{"formula": "shorted capacitor of polar (Pca21) ZrO2 (001) on Ti-ended TiN(111) and under Mo(110)", "case": "8 cation planes thick, rock-salt TiN and bcc Mo strained to fit the film, abrupt single-domain model, polarization counted from cubic fluorite, at the bottom electrode", "xc": "TASK on r2SCAN+rVV10 geometries", "remark": "the same calculation in r2SCAN+rVV10 missed its lab check; a band edge is near the Fermi level in r2SCAN+rVV10, so carriers may spill into the film; electrons in the film probably pin an interface's barrier; includes any change in the interface's bonding", "change in electron Schottky barrier height on polarization reversal (P away from minus toward the electrode) [eV]": 0.84}
{"formula": "metal-ferroelectric-metal stack of (001)-oriented P4mm PbZr0.5Ti0.5O3 and Pd(001) electrodes at zero bias", "case": "17 metal-cation planes, (Zr,Ti)O2-ended, ordered alloy, fcc Pd coherently strained to the film, abrupt and single-domain", "xc": "r2SCAN+rVV10", "remark": "this method missed its lab check; sensitive to spin; includes any change in the interface's bonding", "change in electron Schottky barrier height on polarization reversal (P away from minus toward the electrode) [eV]": 1.18, "effective screening length λ_eff [Å]": 0.070}
{"formula": "zero-bias junction of w-Al0.67Sc0.33N(0001) with Ti-terminated TiN(111) on both sides", "case": "8 cation planes thick, ordered alloy with zigzag chains of the rarer cation, rock-salt TiN strained to fit the film, abrupt single-domain model, with W in place of the metal of the electrode's first plane at its top interface, at the bottom electrode", "xc": "PBEsol with a finer k-mesh on r2SCAN+rVV10 geometries", "remark": "the same calculation in r2SCAN+rVV10 missed its lab check; the electrode is strained by up to 5.6%; an electrode reconstructed; includes any change in the interface's bonding", "change in electron Schottky barrier height on polarization reversal (P away from minus toward the electrode) [eV]": -0.92}
{"formula": "(001)-oriented polar orthorhombic ZrO2 film (space group Pca2_1) between two short-circuited RhAl(110) electrodes", "case": "sharp-interface monodomain model, 8 cation planes, RhAl (CsCl prototype) strained to the film's in-plane cell, cubic fluorite reference for P", "xc": "RPBE on r2SCAN+rVV10 geometries", "remark": "the same calculation in r2SCAN+rVV10 missed its lab check; includes any change in the interface's bonding", "change in electron Schottky barrier height on polarization reversal (P away from minus toward the electrode) [eV]": -0.50}